1. CaMg8 (I4/mmm), (211) surface: DFT-r2SCAN surface energy 0.7 J/m²